Calculated properties

Q: What does HISS give for the (F<sub>i</sub> + F<sub>i</sub>) complex in InGaZnO<sub>4</sub> in P2/m, no. 10 (cation-ordered structure, total magnetic moment 1 μB for q = -1 and 0 μB for q = -2, metastable configuration at q = -2) (remark: one charge is never the lowest (negative U); such values missed their lab check)?
A: The relaxation energy (charge -1, from the geometry of charge -2) is 1.35 eV, the Huang Rhys factor (charge -1, from the geometry of charge -2) is 39, the effective phonon energy (charge -1, along the -1/-2 configuration coordinate) is 31 meV, the relaxation energy (charge -2, from the geometry of charge -1) is 1.47 eV, the Huang Rhys factor (charge -2, from the geometry of charge -1) is 39 and the effective phonon energy (charge -2, along the -1/-2 configuration coordinate) is 34 meV.

Task: estimate the HSE06 hybrid DFT result for a vanadium dopant on an Al site in wurtzite AlN (net magnetization 2 μB (q = 0), 3 μB (q = -1)) (remark: such values missed their lab check).
Answer: relaxation energy (charge 0, from the geometry of charge -1) 0.80 eV, Huang Rhys factor (charge 0, from the geometry of charge -1) 9.0, effective phonon energy (charge 0, along the 0/-1 configuration coordinate) 82 meV, relaxation energy (charge -1, from the geometry of charge 0) 0.76 eV, Huang Rhys factor (charge -1, from the geometry of charge 0) 9.2 and effective phonon energy (charge -1, along the 0/-1 configuration coordinate) 75 meV

Q: What does DD-r2SCAN give for B on Si's site next to C on N's site in β-Si3N4 in P63/m (on the N site with 3 Si neighbours at a mean 1.74 Å, net spin 1 μB at charge -1 and 0 μB at charge -2, in a metastable form at charge -1) (remark: the pair isn't bound at some charges; such values missed their lab check)?
A: The relaxation energy (charge -1, from the geometry of charge -2) is 0.83 eV, the Huang Rhys factor (charge -1, from the geometry of charge -2) is 9.6, the effective phonon energy (charge -1, along the -1/-2 configuration coordinate) is 77 meV, the relaxation energy (charge -2, from the geometry of charge -1) is 0.81 eV, the Huang Rhys factor (charge -2, from the geometry of charge -1) is 9.3 and the effective phonon energy (charge -2, along the -1/-2 configuration coordinate) is 78 meV.

Task: estimate the HSE06 hybrid DFT result for Cu<sub>Hf</sub> in zircon-type HfSiO<sub>4</sub> (net magnetization 2 μB (q = -1), 1 μB (q = -2)) (remark: such values missed their lab check).
Answer: relaxation energy (charge -1, from the geometry of charge -2) 1.15 eV, Huang Rhys factor (charge -1, from the geometry of charge -2) 28, effective phonon energy (charge -1, along the -1/-2 configuration coordinate) 35 meV, relaxation energy (charge -2, from the geometry of charge -1) 1.15 eV, Huang Rhys factor (charge -2, from the geometry of charge -1) 45 and effective phonon energy (charge -2, along the -1/-2 configuration coordinate) 20 meV

Q: What does HISS give for F<sub>As</sub> in ZB GaAs (net magnetization 0 μB (q = +2), 1 μB (q = +1)) (remark: one charge is never the lowest (negative U); such values missed their lab check)?
A: The relaxation energy (charge +2, from the geometry of charge +1) is 0.61 eV, the Huang Rhys factor (charge +2, from the geometry of charge +1) is 42, the effective phonon energy (charge +2, along the +2/+1 configuration coordinate) is 14 meV, the relaxation energy (charge +1, from the geometry of charge +2) is 0.37 eV, the Huang Rhys factor (charge +1, from the geometry of charge +2) is 26 and the effective phonon energy (charge +1, along the +2/+1 configuration coordinate) is 14 meV.

Task: estimate the HSE06 hybrid DFT result for N<sub>i</sub> in monoclinic ZrO<sub>2</sub> (net spin moment: 0 μB for charge +1, 1 μB for charge 0, metastable defect configuration for charge +1) (remark: a lower electronic state was found; one charge is never the lowest (negative U); from an extrapolated curve; such values missed their lab check).
Answer: relaxation energy (charge 0, from the geometry of charge +1) 4.58 eV

Task: estimate the HSE06 hybrid DFT result for F<sub>i</sub> in bixbyite In<sub>2</sub>O<sub>3</sub> in Ia-3, no. 206 (net magnetization 2 μB (q = +1), 1 μB (q = 0)) (remark: the same atoms are lower as another defect; from an extrapolated curve; such values missed their lab check).
Answer: relaxation energy (charge +1, from the geometry of charge 0) 0.62 eV and Huang Rhys factor (charge +1, from the geometry of charge 0) 21

Q: What does r2SCAN meta-GGA give for C on O's site next to interstitial H in HfZrO4 in Pc (on the O site with 2 Hf + 1 Zr neighbours at a mean 2.11 Å, net spin 1 μB at charge 0 and 0 μB at charge -1, in a metastable form at charge -1) (remark: one charge is never the lowest (negative U); such values missed their lab check)?
A: The relaxation energy (charge 0, from the geometry of charge -1) is 1.03 eV, the Huang Rhys factor (charge 0, from the geometry of charge -1) is 26, the effective phonon energy (charge 0, along the 0/-1 configuration coordinate) is 33 meV, the relaxation energy (charge -1, from the geometry of charge 0) is 1.07 eV, the Huang Rhys factor (charge -1, from the geometry of charge 0) is 27 and the effective phonon energy (charge -1, along the 0/-1 configuration coordinate) is 33 meV.

Task: estimate the HISS result for Rh on Ti's site in rutile TiO2 in P42/mnm (net spin 1 μB at charge 0 and 0 μB at charge -1) (remark: depends on the cell's size; such values missed their lab check).
Answer: relaxation energy (charge 0, from the geometry of charge -1) 0.77 eV, Huang Rhys factor (charge 0, from the geometry of charge -1) 12, effective phonon energy (charge 0, along the 0/-1 configuration coordinate) 58 meV, relaxation energy (charge -1, from the geometry of charge 0) 0.79 eV, Huang Rhys factor (charge -1, from the geometry of charge 0) 12 and effective phonon energy (charge -1, along the 0/-1 configuration coordinate) 59 meV

Task: estimate the DD-r2SCAN result for the (C<sub>O</sub> + V<sub>O</sub>) complex in alpha-Al<sub>2</sub>O<sub>3</sub> (net magnetization 1 μB (q = +3), 0 μB (q = +2)) (remark: it has rearranged away from the named sites; one charge is never the lowest (negative U); such values missed their lab check).
Answer: relaxation energy (charge +3, from the geometry of charge +2) 1.65 eV, Huang Rhys factor (charge +3, from the geometry of charge +2) 24, effective phonon energy (charge +3, along the +3/+2 configuration coordinate) 62 meV, relaxation energy (charge +2, from the geometry of charge +3) 1.72 eV, Huang Rhys factor (charge +2, from the geometry of charge +3) 25 and effective phonon energy (charge +2, along the +3/+2 configuration coordinate) 61 meV

Q: What does HISS give for V<sub>Mg</sub> in rock-salt MgO (net magnetization 3 μB (q = +1), 2 μB (q = 0)) (remark: such values missed their lab check)?
A: The relaxation energy (charge +1, from the geometry of charge 0) is 1.22 eV, the Huang Rhys factor (charge +1, from the geometry of charge 0) is 19, the effective phonon energy (charge +1, along the +1/0 configuration coordinate) is 56 meV, the relaxation energy (charge 0, from the geometry of charge +1) is 1.41 eV, the Huang Rhys factor (charge 0, from the geometry of charge +1) is 21 and the effective phonon energy (charge 0, along the +1/0 configuration coordinate) is 62 meV.

Q: What does HISS give for Na<sub>Ga</sub> in β-Ga<sub>2</sub>O<sub>3</sub> in C2/m, no. 12 (6-fold O-coordinated Ga site, mean distance 2.00 Å, total magnetic moment 0 μB for q = 0 and 1 μB for q = -1) (remark: a lower electronic state was found; from an extrapolated curve; such values missed their lab check)?
A: The relaxation energy (charge -1, from the geometry of charge 0) is 5.09 eV.